{"formula": "thermal atomic layer deposition of Ir on Ir(111) from IrCl3 and N2H4, with IrCl3 dosed first", "case": "doses: 10 Pa for 2 s then 100 Pa for 10 s, with 5 s purges", "xc": "a mean-field microkinetic model on r2SCAN+rVV10//rev-vdW-DF2 (worse than guessing on published processes)", "remark": "this model missed its lab check; self-limited growth", "net Ir deposition per ALD cycle at 200 °C [atoms/nm²]": 3.8}